[r²SCAN+rVV10] GaSn2Sb (Pmm2): crystal density = 5.62 g/cm3, signed distance to the hull of all other phases (positive above) = 41 meV atom⁻¹, cohesive energy per atom = 3.25 eV atom⁻¹, DOS at EF = 0.01 per eV per atom
[DFT-r2SCAN] Ba₃Ir₂O₉ (R-3c, no. 167): crystal density = 7.65 g/cm3, signed distance to the hull of all other phases (positive above) = -27 meV atom⁻¹, cohesive energy per atom = 5.19 eV atom⁻¹
[DFT-r2SCAN] Sc4Mg3Ag3 (P4mm): crystal density = 4.56 g/cm3, signed distance to the hull of all other phases (positive above) = 9 meV atom⁻¹, cohesive energy per atom = 3.15 eV atom⁻¹, DOS at EF = 0.66 per eV per atom
[r²SCAN+rVV10] BeAlAsTe (Pmn2₁, no. 31): crystal density = 4.39 g/cm3, signed distance to the hull of all other phases (positive above) = 9 meV atom⁻¹, cohesive energy per atom = 3.82 eV atom⁻¹
[r²SCAN+rVV10] Nb₂S₅ (P2₁/m, no. 11): crystal density = 4.21 g/cm3
[DFT-r2SCAN] ordered V₃As₀.₅P₀.₅ (F4₁32, no. 210): crystal density = 6.79 g/cm3, signed distance to the hull of all other phases (positive above) = 10 meV atom⁻¹, cohesive energy per atom = 4.91 eV atom⁻¹, DOS at EF = 0.41 per eV per atom
[DFT-r2SCAN] Sc6Ga2N (Fm-3m): crystal density = 4.16 g/cm3, cohesive energy per atom = 4.68 eV atom⁻¹, DOS at EF = 0.88 per eV per atom
[r²SCAN+rVV10] Mg₂CoSe₃ (Cmc2₁, no. 36): crystal density = 3.89 g/cm3, signed distance to the hull of all other phases (positive above) = 59 meV atom⁻¹, cohesive energy per atom = 3.81 eV atom⁻¹
[r²SCAN+rVV10] RuSbTe₄ (P2/m, no. 10): crystal density = 7.36 g/cm3, signed distance to the hull of all other phases (positive above) = 47 meV atom⁻¹, cohesive energy per atom = 3.46 eV atom⁻¹, DOS at EF = 0.25 per eV per atom
[DFT-r2SCAN] BaSnRuO₅ (R-3m, no. 166): crystal density = 7.10 g/cm3, signed distance to the hull of all other phases (positive above) = 62 meV atom⁻¹, cohesive energy per atom = 5.15 eV atom⁻¹
[r²SCAN+rVV10] Zr₂As₂Te (P4/nmm, no. 129): crystal density = 6.83 g/cm3, signed distance to the hull of all other phases (positive above) = 62 meV atom⁻¹, cohesive energy per atom = 5.22 eV atom⁻¹, DOS at EF = 0.43 per eV per atom
[DFT-r2SCAN] Li₃CaCuS₃ (R3m, no. 160): crystal density = 2.74 g/cm3, signed distance to the hull of all other phases (positive above) = 7 meV atom⁻¹, cohesive energy per atom = 3.95 eV atom⁻¹
[DFT-r2SCAN] KSbO₃ (Fd-3m, no. 227): crystal density = 4.79 g/cm3, cohesive energy per atom = 4.12 eV atom⁻¹
[DFT-r2SCAN] Bi₂O₃ (P2₁2₁2₁, no. 19): crystal density = 9.80 g/cm3, signed distance to the hull of all other phases (positive above) = 87 meV atom⁻¹, cohesive energy per atom = 3.81 eV atom⁻¹; vs lab value: Bi2O3 (P21/c): density 9.33 g/cm³ (296.45 K), cohesive energy 1735.6 kJ/mol, or 3.5977 eV per atom (298 K, enthalpy of atomisation at 298.15 K)
[r²SCAN+U+rVV10] Fe₃(OH)₉·H₂O (P2₁, no. 4): crystal density = 3.01 g/cm3
[r²SCAN+rVV10] (AsF₃)(BF₃) (P2₁2₁2₁, no. 19): crystal density = 2.77 g/cm3, signed distance to the hull of all other phases (positive above) = 16 meV atom⁻¹, cohesive energy per atom = 4.47 eV atom⁻¹
[r²SCAN+rVV10] Zr₂SnO₆ (P4₂/mnm, no. 136): crystal density = 5.83 g/cm3, signed distance to the hull of all other phases (positive above) = 75 meV atom⁻¹, cohesive energy per atom = 6.72 eV atom⁻¹
[r²SCAN+U] Cr₂GeO₆ (P4₂/mnm, no. 136): crystal density = 5.33 g/cm3, signed distance to the hull of all other phases (positive above) = 31 meV atom⁻¹, DOS at EF = 0.13 per eV per atom
[DFT-r2SCAN] Na₂AgSiO₄ (P4/nmm, no. 129): crystal density = 3.57 g/cm3, signed distance to the hull of all other phases (positive above) = 133 meV atom⁻¹, cohesive energy per atom = 4.45 eV atom⁻¹
[DFT-r2SCAN] Be₂InSi₂N₅ (P2₁, no. 4): crystal density = 4.61 g/cm3, signed distance to the hull of all other phases (positive above) = 66 meV atom⁻¹, cohesive energy per atom = 5.40 eV atom⁻¹
[r²SCAN+rVV10] Pb5Ti6GeO18 (P4mm): crystal density = 7.29 g/cm3, cohesive energy per atom = 5.91 eV atom⁻¹
[DFT-r2SCAN] ZrV2H (C2): crystal density = 6.07 g/cm3, signed distance to the hull of all other phases (positive above) = 63 meV atom⁻¹, cohesive energy per atom = 4.52 eV atom⁻¹, DOS at EF = 0.87 per eV per atom
[DFT-r2SCAN] Ca₂La₃Ge₅ (Cmcm, no. 63): crystal density = 5.47 g/cm3, signed distance to the hull of all other phases (positive above) = 33 meV atom⁻¹, cohesive energy per atom = 4.39 eV atom⁻¹, DOS at EF = 0.51 per eV per atom
[DFT-r2SCAN] Y₅B (Cmcm, no. 63): crystal density = 4.43 g/cm3, signed distance to the hull of all other phases (positive above) = 29 meV atom⁻¹, cohesive energy per atom = 4.59 eV atom⁻¹, DOS at EF = 0.77 per eV per atom
[DFT-r2SCAN] Pd₃Ga₂O₆ (C2/m, no. 12): crystal density = 6.82 g/cm3, cohesive energy per atom = 4.38 eV atom⁻¹
[r²SCAN+rVV10] TiIr2O6 (P21), no spin: crystal density = 9.26 g/cm3, cohesive energy per atom = 5.90 eV atom⁻¹, DOS at EF = 0.323 per eV per atom
[DFT-r2SCAN] W₆Mn₂₃ (P1, no. 1): crystal density = 9.96 g/cm3, signed distance to the hull of all other phases (positive above) = 134 meV atom⁻¹, cohesive energy per atom = 4.08 eV atom⁻¹, DOS at EF = 0.80 per eV per atom
[DFT-r2SCAN] MnZr₃N₅ (P2₁/m, no. 11): crystal density = 6.28 g/cm3, signed distance to the hull of all other phases (positive above) = 54 meV atom⁻¹, cohesive energy per atom = 6.40 eV atom⁻¹
[r²SCAN+rVV10] HfIrSiTe₆ (R-3m, no. 166): crystal density = 7.69 g/cm3, signed distance to the hull of all other phases (positive above) = 96 meV atom⁻¹, cohesive energy per atom = 4.21 eV atom⁻¹, DOS at EF = 0.22 per eV per atom
[r²SCAN+U] Li₄CrNbW₂O₁₂ (P1, no. 1): crystal density = 6.01 g/cm3, signed distance to the hull of all other phases (positive above) = 27 meV atom⁻¹
[DFT-r2SCAN] Mn₄CoSiB₂ (C2/m, no. 12): crystal density = 6.76 g/cm3, signed distance to the hull of all other phases (positive above) = 101 meV atom⁻¹, cohesive energy per atom = 4.66 eV atom⁻¹, DOS at EF = 0.52 per eV per atom
[DFT-r2SCAN] Zn₂SiO₄ (Fddd, no. 70): crystal density = 4.99 g/cm3, signed distance to the hull of all other phases (positive above) = 94 meV atom⁻¹, cohesive energy per atom = 4.88 eV atom⁻¹; vs lab value: Zn2SiO4 (willemite, R-3): density 3.9 g/cm³